Calculated properties

formula; space group; system; theory; remark; result; observed
BaFe2ZrO6; P4/mmm, tetragonal; -; PBEsol; doubtful; formation energy -2.09 eV/atom; -
Mn3GaN; Pm-3m; +1% biaxial strain in the (001) plane; LDA; -; net magnetic moment 0.59 μB/atom; -
tantalum pentoxide; I4/mmm, tetragonal; -; HSE06; -; calculated band gap 3.02 eV; Ta2O5 (phase not stated): band gap = 4.2 eV (300 K)
ordered W0.5Mo0.5Se0.5Te1.5; -; 2D sheet; rev-vdW-DF2; doubtful; ionization energy 4.75 eV; -